At the r2SCAN level, MgNiIn [P2₁/m] shows a unscreened plasma energy of free electrons of 4.83 eV, a least unscreened plasma energy over polarisations of 3.91 eV, a lowest plasmon of 12.15 eV, a plasmonic quality −ε1/ε2 at 633 nm of 0.16, a sunlight absorbed by an opaque piece of 41 % and a daylight through a 10 nm film of 32 %. According to r2SCAN, NbVB [I4/mmm] has a unscreened plasma energy of free electrons of 4.79 eV, a least unscreened plasma energy over polarisations of 3.66 eV, a lowest plasmon of 8.63 eV, a sunlight absorbed by an opaque piece of 40 %, a daylight through a 10 nm film of 18 % and a width of hyperbolic range of 0.00 eV. At the r2SCAN level, Hf2RhAl3 [R-3m] shows a unscreened plasma energy of free electrons of 4.02 eV, a least unscreened plasma energy over polarisations of 3.75 eV, a lowest plasmon of 18.29 eV, a plasmonic quality −ε1/ε2 at 633 nm of 0.23, a sunlight absorbed by an opaque piece of 41 % and a daylight through a 10 nm film of 27 %. According to r2SCAN, TaPt₃Al₂ [P4/mmm] has a unscreened plasma energy of free electrons of 5.74 eV, a lowest plasmon of 18.70 eV, a plasmonic quality −ε1/ε2 at 633 nm of 0.22, a sunlight absorbed by an opaque piece of 40 %, a daylight through a 10 nm film of 30 % and a width of hyperbolic range of 0.00 eV. According to r2SCAN, CaLaPt [P4/mmm] has a unscreened plasma energy of free electrons of 3.67 eV, a least unscreened plasma energy over polarisations of 2.69 eV, a lowest plasmon of 10.93 eV, a plasmonic quality −ε1/ε2 at 633 nm of 0.57, a sunlight absorbed by an opaque piece of 43 % and a daylight through a 10 nm film of 42 %. At the r2SCAN level, HfTiCu2Sn4 [P4mm] shows a unscreened plasma energy of free electrons of 4.01 eV, a least unscreened plasma energy over polarisations of 3.30 eV, a lowest plasmon of 14.81 eV, a sunlight absorbed by an opaque piece of 42 %, a daylight through a 10 nm film of 18 % and a width of hyperbolic range of 0.00 eV. According to r2SCAN, La2RhIr4B4 [Fmmm] has a unscreened plasma energy of free electrons of 2.74 eV, a least unscreened plasma energy over polarisations of 1.95 eV, a sunlight absorbed by an opaque piece of 49 %, a daylight through a 10 nm film of 25 %, a width of hyperbolic range of 0.00 eV and a mean interband ε2 from 800 to 2500 nm of 23. At the r2SCAN level, Ba2AgGa2 [C2/m] shows a unscreened plasma energy of free electrons of 1.85 eV, a least unscreened plasma energy over polarisations of 1.34 eV, a lowest plasmon of 9.49 eV, a plasmonic quality −ε1/ε2 at 633 nm of 0.35, a sunlight absorbed by an opaque piece of 47 % and a daylight through a 10 nm film of 41 %.